RPBE on rescaled r²SCAN geometries predicts that one He atom captured by the Ru monovacancy in RuO₂ in P4₂/mnm (He adjacent to 6 O) (remark: not checked against measurements; run without spin, though r2SCAN would give the crystal moments) has an interstitial He–vacancy binding energy without zero-point correction (positive = attractive) of 1.56 eV and a trapping energy of interstitial helium at the vacancy (positive if trapping is favourable, including r2SCAN zero-point energy) of 1.60 eV.